ZnCd3S2Se2 [Cm, monoclinic]
functional: Stillinger-Weber (force field)
cell volume per atom: 25 Å³/atom